{"formula": "amorphous Si50B44P6 oxide", "xc": "r²SCAN with HSE06's shift", "remark": "a learned potential made the glass", "computed optical band gap Eg from the Tauc plot [eV]": 8.03, "n (λ = 633 nm)": 1.464}
{"formula": "amorphous Si78Sr12Al10 oxynitride with 72% N", "xc": "r²SCAN with HSE06's shift", "remark": "a learned potential made the glass", "computed optical band gap Eg from the Tauc plot [eV]": 4.60, "n (λ = 633 nm)": 1.884}
{"formula": "amorphous B62Al30Y8 oxynitride with 25% N", "xc": "r²SCAN with HSE06's shift", "remark": "a learned potential made the glass", "computed optical band gap Eg from the Tauc plot [eV]": 5.19, "n (λ = 633 nm)": 1.685}
{"formula": "a-Si0.8K0.2Ox", "xc": "r²SCAN with HSE06's shift", "remark": "a learned potential made the glass", "computed optical band gap Eg from the Tauc plot [eV]": 6.61, "n (λ = 633 nm)": 1.478}
{"formula": "a-Sn0.61Zn0.27Hf0.12O1.73", "xc": "r²SCAN with HSE06's shift", "remark": "a learned potential made the glass", "computed optical band gap Eg from the Tauc plot [eV]": 2.51, "n (λ = 633 nm)": 2.072}
{"formula": "amorphous silicon aluminum oxynitride (Si0.7Al0.3O0.411N0.959)", "xc": "r²SCAN with HSE06's shift", "remark": "a learned potential made the glass", "computed optical band gap Eg from the Tauc plot [eV]": 4.81, "n (λ = 633 nm)": 1.893}
{"formula": "a-Zr0.7La0.3O1.85", "xc": "r²SCAN with HSE06's shift", "remark": "a learned potential made the glass", "computed optical band gap Eg from the Tauc plot [eV]": 5.20, "n (λ = 633 nm)": 2.147}
{"formula": "a-Ta0.79Pb0.21Ox", "xc": "r²SCAN with HSE06's shift", "remark": "a learned potential made the glass", "computed optical band gap Eg from the Tauc plot [eV]": 4.38, "n (λ = 633 nm)": 2.170}
{"formula": "a-Si0.6B0.4O1.8", "xc": "r²SCAN with HSE06's shift", "remark": "a learned potential made the glass", "computed optical band gap Eg from the Tauc plot [eV]": 8.31, "n (λ = 633 nm)": 1.466}
{"formula": "amorphous lanthanum zirconium hafnium oxynitride (La0.5Zr0.31Hf0.19O1.453N0.198)", "xc": "r²SCAN with HSE06's shift", "remark": "a learned potential made the glass", "computed optical band gap Eg from the Tauc plot [eV]": 3.83, "n (λ = 633 nm)": 2.186}
{"formula": "amorphous Si65B35 oxynitride with 22% N", "xc": "r²SCAN with HSE06's shift", "remark": "a learned potential made the glass", "computed optical band gap Eg from the Tauc plot [eV]": 6.10, "n (λ = 633 nm)": 1.575}
{"formula": "a-Zn0.55Ge0.3W0.15O1.6", "xc": "r²SCAN with HSE06's shift", "remark": "a learned potential made the glass", "computed optical band gap Eg from the Tauc plot [eV]": 3.89, "n (λ = 633 nm)": 1.897}
{"formula": "amorphous La50Ti35Sc15 oxide", "xc": "r²SCAN with HSE06's shift", "remark": "a learned potential made the glass", "computed optical band gap Eg from the Tauc plot [eV]": 4.65, "n (λ = 633 nm)": 2.144}
{"formula": "a-Si0.5K0.25Na0.15Ge0.1O1.4", "xc": "r²SCAN with HSE06's shift", "remark": "a learned potential made the glass", "computed optical band gap Eg from the Tauc plot [eV]": 5.43, "n (λ = 633 nm)": 1.515}
{"formula": "amorphous silicon aluminum calcium oxynitride (Si0.6Al0.25Ca0.15O0.992N0.489)", "xc": "r²SCAN with HSE06's shift", "remark": "a learned potential made the glass", "computed optical band gap Eg from the Tauc plot [eV]": 5.41, "n (λ = 633 nm)": 1.738}
{"formula": "a-Ge0.3Ga0.25Zn0.25W0.2O1.82", "xc": "r²SCAN with HSE06's shift", "remark": "a learned potential made the glass", "computed optical band gap Eg from the Tauc plot [eV]": 4.24, "n (λ = 633 nm)": 1.845}
{"formula": "amorphous Zn₁₈.₅Ge₈.₁W₇.₄Si₃O₆₃", "xc": "r²SCAN with HSE06's shift", "remark": "a learned potential made the glass", "computed optical band gap Eg from the Tauc plot [eV]": 4.13, "n (λ = 633 nm)": 1.862}
{"formula": "a-Si0.52K0.3B0.18O1.46", "xc": "r²SCAN with HSE06's shift", "remark": "a learned potential made the glass", "computed optical band gap Eg from the Tauc plot [eV]": 6.43, "n (λ = 633 nm)": 1.480}
{"formula": "a-Se0.49Ge0.36S0.09As0.06", "xc": "r²SCAN with HSE06's shift", "remark": "a learned potential made the glass; this method failed a lab check: Tauc gap, between like materials", "computed optical band gap Eg from the Tauc plot [eV]": 1.41}
{"formula": "amorphous hafnium lanthanum oxynitride (Hf0.62La0.38O1.272N0.359)", "xc": "r²SCAN with HSE06's shift", "remark": "a learned potential made the glass", "computed optical band gap Eg from the Tauc plot [eV]": 3.66, "n (λ = 633 nm)": 2.251}
{"formula": "a-Se0.5Sb0.45As0.05", "xc": "r²SCAN with HSE06's shift", "remark": "a learned potential made the glass; this method failed a lab check: Tauc gap, between like materials", "computed optical band gap Eg from the Tauc plot [eV]": 1.04}
{"formula": "amorphous silicon aluminum oxynitride (Si0.95Al0.05O1.536N0.293)", "xc": "r²SCAN with HSE06's shift", "remark": "a learned potential made the glass", "computed optical band gap Eg from the Tauc plot [eV]": 5.32, "n (λ = 633 nm)": 1.537}
{"formula": "amorphous Zr50Ti36Bi14 oxide", "xc": "r²SCAN with HSE06's shift", "remark": "a learned potential made the glass", "computed optical band gap Eg from the Tauc plot [eV]": 4.15, "n (λ = 633 nm)": 2.290}
{"formula": "a-Te0.68In0.2As0.12", "xc": "r²SCAN with HSE06's shift", "remark": "a learned potential made the glass; this method failed a lab check: Tauc gap, between like materials", "computed optical band gap Eg from the Tauc plot [eV]": 0.827}